PBE+D3(BJ) run on BaSrHfZrO6 (Pmmm) (remark: doubtful: the cell and its end members may not have kept one structure) finished: alloy formation enthalpy from the P4/mmm parent compounds Ba2HfZrO6 and Sr2HfZrO6 = 1.038 meV atom⁻¹